| formula | space group | system | expt. | functional | remark | surface formation energy [J m-2] |
|---|---|---|---|---|---|---|
| HfPtGe<sub>2</sub> (100) | Pmn2<sub>1</sub> | film 3.8 angstroms in thickness | - | PET-MAD-S 1.6 (machine-learned potential) | - | 1.22 |
| NbTiN<sub>2</sub> (11-20) | P3m1 | film 9.6 angstroms in thickness | - | PBE | - | 1.24 |
| Pb<sub>2</sub>SSe (11-20) | R-3m | film 8.6 angstroms in thickness | - | LDA | doubtful: it includes the strain energy of another functional's geometry | 0.52 |
| CdO | Fm-3m | (001) surface, 7.0 Å film | CdO (Fm-3m): mean surface energy 0.5 J/m² (rough surface enthalpy from heat of dissolution of powder, heat of solution calorimetry) | MACE-MPA-0 (machine-learned potential) | - | 0.53 |
| Li<sub>2</sub>CaGeO<sub>4</sub> (100) | I-42m | film 5.1 angstroms in thickness | - | MACE-MPA-0 (machine-learned potential) | - | 0.89 |
| MgCd2Te3 | P3m1 | (11-20) surface, 7.0 Å film | - | SevenNet-0 (machine-learned potential) | - | 0.23 |
| Cd<sub>3</sub>F<sub>2</sub>Br<sub>4</sub> (100) | I4/mmm | film 12.2 angstroms in thickness | - | PBE+D4 | doubtful: it includes the strain energy of another functional's geometry | 0.20 |
| IrCu (11-20) | R-3m | film 8.0 angstroms in thickness | - | r²SCAN | - | 2.47 |
| NbMo (010) | Cmmm | film 13.8 angstroms in thickness | - | PBE | - | 2.43 |
| L10 NiPt | P4/mmm | (101) surface, 8.7 Å film | - | MEAM (force field) | - | 1.66 |
| WGeSi (110) | I4mm | film 11.5 angstroms in thickness | - | PW91 | doubtful: it includes the strain energy of another functional's geometry | 1.89 |
| hcp Lu (0001) | - | film 21.9 angstroms in thickness | - | r²SCAN | doubtful: it includes the strain energy of another functional's geometry | 1.29 |
| Ga<sub>3</sub>AlSb<sub>4</sub> (010) | Cm | film 6.5 angstroms in thickness | - | PBEsol | - | 0.60 |
| GaAs (110) | - | film 6.0 angstroms in thickness | surface energy 0.86 J/m² (zinc-blende, (110) face) | LAK | doubtful: it includes the strain energy of another functional's geometry | 0.74 |
| HfZrN<sub>2</sub> (11-20) | P-6m2 | film 9.5 angstroms in thickness | - | PET-OMat-S (machine-learned potential) | - | 1.93 |
| SrRh2Ge2 | I4/mmm | (101) surface, 7.9 Å film | - | r²SCAN | doubtful: it includes the strain energy of another functional's geometry | 1.32 |
| ZnSiAsBi (11-20) | R3m | film 6.2 angstroms in thickness | - | PBEsol | - | 0.54 |
| trigonal Pb3SSeTe | No. 156 | (11-20) surface plane, 6.5-Å-thick slab | - | PBE | doubtful: it includes the strain energy of another functional's geometry | 0.40 |
| CuZr2 | I4/mmm | (110) surface, 11.3 Å film | - | PBEsol | - | 1.91 |
| TaP (110) | I4<sub>1</sub>md | film 5.9 angstroms in thickness | - | PET-OMAD-S (machine-learned potential) | - | 2.58 |
| WMo | Pmmm | (001) surface, 4.4 Å film | - | EAM (force field) | - | 2.38 |
| CuPt-ordered Ga<sub>2</sub>AsSb (11-20) | R3m | film 6.3 angstroms in thickness | - | revPBE | doubtful: it includes the strain energy of another functional's geometry | 0.43 |
| Fe | Fm-3m | (001) surface, 5.1 Å film | Fe (δ, Im-3m): mean surface energy 2.08 J/m² (at the melting point) | PBEsol | doubtful | 3.94 |
| W (111) | - | film 10.9 angstroms in thickness | W (bcc, Im-3m): mean surface energy 2.8 J/m² | MACE-MPA-0 (machine-learned potential) | - | 3.99 |